Computed values

[HSE06 hybrid DFT] LiCu2TaTe4 (space group P-42m, No. 111): net spin moment = 0.00 μ_B/atom